| crystal | space group | theory | min. Si–1NN distance [angstrom] | maximum distance from Si to its first-shell neighbors [angstrom] |
|---|---|---|---|---|
| SnSi$_{3}$Ge$_{6}$ | Cm, monoclinic | HSE06 hybrid DFT | 2.398 | 2.583 |
| wurtzite-kesterite copper zinc silicon sulfide | - | r2SCAN meta-GGA | 2.144 | 2.151 |
| Ag$_{2}$SiSe$_{3}$ | P2$_{1}$/c, monoclinic | HSE06 hybrid DFT | 2.242 | 2.327 |
| Si$_{3}$C$_{2}$ | Cm, monoclinic | r2SCAN meta-GGA | 1.837 | 2.352 |
| MoTiSiGe3 | C2 | r2SCAN meta-GGA | 2.535 | 3.339 |
| Sn$_{5}$GeSi$_{3}$C$_{3}$ | Cm, monoclinic | r2SCAN meta-GGA | 2.325 | 2.614 |